Calculated properties

| Compound | Symmetry | System | Method | Remark | Result |
|---|---|---|---|---|---|
| rhombohedral N8 Ti5 Zr3 | R-3m, no. 166 | - | HSE06 | - | DOS near EF (about ±0.4 eV) 0.313 states/eV per atom |
| tetragonal Hf3 Te2 | I4/mmm, no. 139 | Mn atom occupying a Hf lattice site (Mn(Hf)) (10-fold site), 1 in 15 | MS0 | - | DOS near EF (about ±0.4 eV) 0.580 states/eV per atom; degree of spin polarisation around EF -5.17 %; total spin moment per cell 2.667 μB; largest atomic spin magnetic moment 3.640 μB |
| In6P2As3Sb | P3m1 | N substituting for P (site 1 of 2), 1 in 6 | LDA | - | DOS near EF (about ±0.4 eV) 0.472 states/eV per atom |
| tetragonal Mn1 Pt7 | I4/mmm, no. 139 | - | PBEsol | - | DOS near EF (about ±0.4 eV) 1.073 states/eV per atom; largest atomic spin magnetic moment 3.930 μB |
| orthorhombic Ga1 La2 Ni2 | Cmmm, no. 65 | neutral Ni-site vacancy (V(Ni)), 30-atom cell | PBEsol | - | DOS near EF (about ±0.4 eV) 0.806 states/eV per atom |
| monoclinic As3 Sc8 Se4 | C2/m, no. 12 | - | BLYP | - | DOS near EF (about ±0.4 eV) 0.531 states/eV per atom |
| NiAs-type AlAs | P6_3/mmc, no. 194 | Fe atom occupying an Al lattice site (Fe(Al)), 1 in 18 | PBEsol | - | DOS near EF (about ±0.4 eV) 0.303 states/eV per atom; degree of spin polarisation around EF -14.25 %; total spin moment per cell 0.895 μB; largest atomic spin magnetic moment 0.902 μB |
| rhombohedral Mg2 O6 Sc1 W1 | R3, no. 146 | Sr atom occupying a Mg lattice site (Sr(Mg)) (site 2 of 2), 1 in 8 | PBEsol | - | DOS near EF (about ±0.4 eV) 0.532 states/eV per atom |
| tetragonal Au2 Gd1 Si2 | P4/nmm, no. 129 | neutral Si antisite on the Au site (Si(Au)) (4-fold site), 30-atom cell | TASK | - | DOS near EF (about ±0.4 eV) 0.225 states/eV per atom; degree of spin polarisation around EF -0.98 %; total spin moment per cell 42.46 μB; largest atomic spin magnetic moment 6.816 μB |
| orthorhombic Fe3 Mn1 Ni8 Pt4 | Pmm2, no. 25 | - | WC | - | DOS near EF (about ±0.4 eV) 0.839 states/eV per atom; degree of spin polarisation around EF -39.64 %; largest atomic spin magnetic moment 3.294 μB |
| orthorhombic Al2 C4 Hg1 In1 Nb8 | Imm2, no. 44 | - | PBEsol | - | DOS near EF (about ±0.4 eV) 0.415 states/eV per atom; enthalpy of mixing ΔH_mix from the P-6m2 end members Nb4HgAlC2 and Nb4InAlC2 -2.240 meV per atom |
| orthorhombic N1 Ti1 Zr1 | Pmmn, no. 59 | - | HSE06 | - | DOS near EF (about ±0.4 eV) 0.508 states/eV per atom; G_VRH 98.46 GPa; E_VRH 246.8 GPa; ν_VRH 0.253 |
| tetragonal Hf5 Ru3 | P4/mmm, no. 123 | - | PBEsol | - | DOS near EF (about ±0.4 eV) 0.707 states/eV per atom |
| Cr3Si-type Nb3Al | - | Cd atom occupying an Al lattice site (Cd(Al)), 12.5% Cd | MVS | - | DOS near EF (about ±0.4 eV) 1.163 states/eV per atom |
| C54-TiSi2 | - | Re atom occupying a Si lattice site (Re(Si)), 1 in 24 | PBEsol | - | DOS near EF (about ±0.4 eV) 0.406 states/eV per atom |
| MgScPt | P31m | - | r²SCAN+SOC | - | DOS near EF (about ±0.4 eV) 0.683 states/eV per atom |
| rhombohedral Ir1 Ru4 | R-3m, no. 166 | - | PBEsol | - | DOS near EF (about ±0.4 eV) 0.981 states/eV per atom |
| orthorhombic Fe9 Ni1 Pd1 Pt1 | Amm2, no. 38 | neutral H interstitial (H(i)), 24-atom cell | PBEsol | - | DOS near EF (about ±0.4 eV) 1.200 states/eV per atom; degree of spin polarisation around EF -26.08 %; total spin moment per cell 48.29 μB; largest atomic spin magnetic moment 2.656 μB |
| Co2ZrSi2 | I4/mmm | Al substituting for Co, 1 in 10 | HSEsol | - | DOS near EF (about ±0.4 eV) 0.331 states/eV per atom |
| Ca2RhAl3 | R-3m | - | rMS-RPBEl | - | DOS near EF (about ±0.4 eV) 0.492 states/eV per atom |
| orthorhombic Ir1 O4 Ti1 | Pmn2_1, no. 31 | neutral O-site vacancy (V(O)) (next to 2 Ir and 1 Ti), 48-atom cell | PBEsol | doubtful: the average over energy may be far from the value at the Fermi level itself, and can even change the other way | DOS near EF (about ±0.4 eV) 0.325 states/eV per atom |
| cubic Co4 Rh1 Ti1 | F-43m, no. 216 | Zr atom occupying a Ti lattice site (Zr(Ti)), 1 in 4 | r2SCAN | doubtful | DOS near EF (about ±0.4 eV) 0.955 states/eV per atom; degree of spin polarisation around EF -57.02 %; total spin moment per cell 27.34 μB; largest atomic spin magnetic moment 1.875 μB |
| YCuAl | P-62m | - | HSE06 | - | DOS near EF (about ±0.4 eV) 0.391 states/eV per atom |
| tetragonal As1 Ca1 Ni4 P2 | P4/mmm, no. 123 | neutral As antisite on the P site (As(P)), 32-atom cell | HSE06 | - | DOS near EF (about ±0.4 eV) 0.403 states/eV per atom |
| tetragonal O4 Ti1 W1 | I-4m2, no. 119 | F atom occupying an O lattice site (F(O)) (next to 2 Ti and 1 W), 12.5% F | HSE06 | - | DOS near EF (about ±0.4 eV) 0.098 states/eV per atom |
| tetragonal Al5 Co2 Ta1 | I4/mmm, no. 139 | neutral Ta-site vacancy (V(Ta)), 40-atom cell | r2SCAN | - | DOS near EF (about ±0.4 eV) 0.299 states/eV per atom |
| Fe5Si3 | P63/mcm | Au substituting for Si, 1 in 12 | HSE06 | - | DOS near EF (about ±0.4 eV) 0.251 states/eV per atom; degree of spin polarisation around EF -33.85 %; total spin moment per cell 48.55 μB; largest atomic spin magnetic moment 3.148 μB |
| tetragonal Al2 Ni1 O4 | I4_1/amd, no. 141 | Sc atom occupying an Al lattice site (Sc(Al)), 1 in 8 | r2SCAN | doubtful: the cell isn't fully relaxed | DOS near EF (about ±0.4 eV) 0.006 states/eV per atom; total spin moment per cell 8 μB; largest atomic spin magnetic moment 1.724 μB |
| tetragonal Ag3 Cu1 | P4/nmm, no. 129 | Au atom occupying a Cu lattice site (Au(Cu)), 12.5% Au | r2SCAN | - | DOS near EF (about ±0.4 eV) 0.284 states/eV per atom |
| tetragonal As4 Ca2 Ni3 Pd1 | P-4m2, no. 115 | neutral Pd antisite on the Ca site (Pd(Ca)), 30-atom cell | PBEsol | - | DOS near EF (about ±0.4 eV) 0.570 states/eV per atom |
| cubic Fe1 Mo1 O4 | F-43m, no. 216 | As atom occupying an O lattice site (As(O)), 1 in 16 | r2SCAN | - | DOS near EF (about ±0.4 eV) 0.293 states/eV per atom; degree of spin polarisation around EF -98.30 %; total spin moment per cell 17 μB; largest atomic spin magnetic moment 3.519 μB |
| cubic Cr2 Ir1 | Fd-3m, no. 227 | Cu atom occupying a Cr lattice site (Cu(Cr)), 1 in 16 | MS-B86bl | - | DOS near EF (about ±0.4 eV) 0.762 states/eV per atom |